Computed values

| compound | symmetry | theory | shear modulus G [GPa] | E-modulus [GPa] |
|---|---|---|---|---|
| Na₄SnSe₄ (sodium tin selenide) | P4̄2₁c | r²SCAN | 9.8 | 26 |